First-principles data

Within r2SCAN, H4Ni3Zr (P63mc) is found to have a crystal density of 6.95 g/cm³, a cohesive energy E_c of 3.86 eV per atom and a density of states at the Fermi level of 0.158 per eV per atom.